{"formula": "wurtzite aluminum nitride", "sg": "P6₃mc", "case": "C_N-Zn_Al associate, charge -1, spin 1/2, about C3v symmetry, nucleus: Al with 4 N at 1.89 to 1.93 Å, 2.86 Å from the atom with the most spin", "xc": "PBEsol on HSE06 geometries", "remark": "the isotropic part lacks core polarization", "a_iso(²⁷Al) [MHz]": 2.33, "²⁷Al dipolar hyperfine coupling b (A∥ = a_iso + 2b) [MHz]": 0.56}
{"formula": "sapphire (aluminum oxide)", "case": "point defect Pd_Al, charge -1, spin 1, about C3 symmetry, nucleus: Al with 6 O at 1.84 to 2.01 Å, 2.8 Å from the atom with the most spin, mean of 3 alike", "xc": "DD-PBE0 on HSE06 geometries", "remark": "the isotropic part lacks core polarization", "a_iso(²⁷Al) [MHz]": -2.79, "²⁷Al dipolar hyperfine coupling b (A∥ = a_iso + 2b) [MHz]": 0.69}